compound  space group  system  method  remark  result
ordered W0.25Mo0.75  Fm-3m, cubic  Mo-site Fe (next to 4 Mo and 4 W), x_Fe = 8.33%  DFT-r2SCAN  doubtful: the moment doesn't fit the electron count, so bands are partly filled on this k-mesh  calculated energy gap between occupied and unoccupied states 0.000 eV
GeBiTe3  P-1, triclinic  Ge-site Al, sublattice concentration 1/6  DFT-HSE06  -  calculated energy gap between occupied and unoccupied states 0.000 eV
In4Ga2As3Sb3  P1, triclinic  Ga-site Zn (next to 1 As and 3 Sb), sublattice concentration 1/6  DFT-HSE06  -  calculated energy gap between occupied and unoccupied states 0.000 eV
MoI3  Pmmn, orthorhombic  neutral I-site vacancy (site 3 of 4), cell size N_atoms = 32  rVV10  -  calculated energy gap between occupied and unoccupied states 0.381 eV
BiIn3Te6  -  free-standing 2D crystal  DFT-PBEsol  -  calculated energy gap between occupied and unoccupied states 0.000 eV
ordered Cs2S0.5Se0.5  R-3m, rhombohedral  neutral S-site vacancy, cell size N_atoms = 24  HISS  doubtful  calculated energy gap between occupied and unoccupied states 0.856 eV
MoGa3  P42/mnm, tetragonal  Ga-site Zn (3-fold site), sublattice concentration 1/24  DFT-r2SCAN  -  calculated energy gap between occupied and unoccupied states 0.000 eV
Li7TaO6  R3, rhombohedral  Li-site Co (site 1 of 3), sublattice concentration 1/14  DFT-HSE06  -  calculated energy gap between occupied and unoccupied states 2.542 eV; total spin moment m_s of the cell 2 Bohr magnetons; maximum local spin moment 1.948 Bohr magnetons
BeTi  Pm-3m, cubic  -  DFT-PBEsol  -  calculated energy gap between occupied and unoccupied states 0.000 eV
Cu3Au-type Pd3Sn  -  Sn-site Au, x_Au = 25%  DFT (LDA)  -  calculated energy gap between occupied and unoccupied states 0.000 eV
Ge4S2SeTe  R3m, rhombohedral  neutral Ge antisite on the S site (site 1 of 2), cell size N_atoms = 32  DFT (LDA)  -  calculated energy gap between occupied and unoccupied states 0.000 eV; calculated largest eigenvalue gap in the neighborhood of the Fermi level 0.229 eV
rhombohedral BiAlO3  R3c, rhombohedral  Bi-site Er, sublattice concentration 1/8  DFT-HSE06  -  calculated energy gap between occupied and unoccupied states 4.200 eV; total spin moment m_s of the cell 3 Bohr magnetons; maximum local spin moment 2.975 Bohr magnetons
PbSn3Se4  Cmmm, orthorhombic  Se-site S (next to 1 Pb and 5 Sn), sublattice concentration 1/16  r2SCAN+rVV10  doubtful: the cells may differ in a second way, such as a distortion that only some of them made, so their differences needn't come from the stated change  calculated energy gap between occupied and unoccupied states 0.051 eV
HfZrSn2Se8  P-3m1, trigonal  Se-site I (site 2 of 4), sublattice concentration 1/24  B1WC  -  calculated energy gap between occupied and unoccupied states 0.000 eV
In4NAs3  P21  Al substituting for In (site 2 of 4), 1 in 16  HSE12  -  calculated energy gap between occupied and unoccupied states 0.066 eV
Sn5Ge7  P3m1, trigonal  -  DFT-HSE06  -  calculated energy gap between occupied and unoccupied states 0.139 eV
Cd2HgZn2Te5  Cm, monoclinic  -  BEEF-vdW  -  calculated energy gap between occupied and unoccupied states 0.112 eV
Cs2OsO2F4  C2/m  neutral O vacancy, 36-atom cell  DFT-HSE06  -  calculated energy gap between occupied and unoccupied states 1.479 eV; total spin moment m_s of the cell 2 Bohr magnetons; maximum local spin moment 1.334 Bohr magnetons
In4GaAl2As7  R3m  -  DFT-PBEsol  -  calculated energy gap between occupied and unoccupied states 0.000 eV
Ge2BiSbSe5  Cm, monoclinic  neutral Sb-site vacancy, cell size N_atoms = 36  DFT-PBEsol  -  calculated energy gap between occupied and unoccupied states 0.000 eV
Cs2Mn3Se4  Ibam, orthorhombic  Mn-site Bi (site 1 of 2), sublattice concentration 1/12  vdW-DF2  not the ground state  calculated energy gap between occupied and unoccupied states 0.110 eV
Hf3TiS2Se6  P3m1, trigonal  Se-site As (site 4 of 6), sublattice concentration 1/18  rVV10  -  calculated energy gap between occupied and unoccupied states 0.000 eV
Al6Ge5  R-3c  Mo substituting for Al, 1 in 24  DFT-PBEsol  -  calculated energy gap between occupied and unoccupied states 0.000 eV
ordered InP0.125As0.875  Cm, monoclinic  As-site S (site 4 of 7), sublattice concentration 1/21  DFT-PBEsol  -  calculated energy gap between occupied and unoccupied states 0.000 eV
Cu2InGaSe4  I-42m, tetragonal  Ga-site Zn, sublattice concentration 1/4  AM05  -  calculated energy gap between occupied and unoccupied states 0.000 eV
ordered PbS0.6Se0.4  Fmmm, orthorhombic  S-site As (site 1 of 2), sublattice concentration 1/9  DFT-r2SCAN  -  calculated energy gap between occupied and unoccupied states 0.000 eV
CaBi2ZrO6  R3, rhombohedral  neutral Zr antisite on the Bi site (site 2 of 2), cell size N_atoms = 30  WC  -  calculated energy gap between occupied and unoccupied states 0.671 eV
Cd7HgS6Te2  P3m1, trigonal  neutral Cd interstitial, cell size N_atoms = 48  TM  -  calculated energy gap between occupied and unoccupied states 0.000 eV
CoSi31  P1, triclinic  middle pair  DFT-r2SCAN  -  calculated energy gap between occupied and unoccupied states 0.041 eV
Ba2V2O7  P-1  Ti substituting for V (5-fold site), 1 in 8  TM  -  calculated energy gap between occupied and unoccupied states 0.762 eV
In5Al2Sb7  P1, triclinic  neutral In-site vacancy (site 3 of 5), cell size N_atoms = 42  HISS  doubtful: a hybrid seldom loses a moment, so this one has probably kept a false state from its start  calculated energy gap between occupied and unoccupied states 0.000 eV; total spin moment m_s of the cell 0.000 Bohr magnetons; maximum local spin moment 0.310 Bohr magnetons
InGa5Sb6  P-4m2, tetragonal  Ga-site Al (site 3 of 3), sublattice concentration 1/10  DFT (LDA)  -  calculated energy gap between occupied and unoccupied states 0.000 eV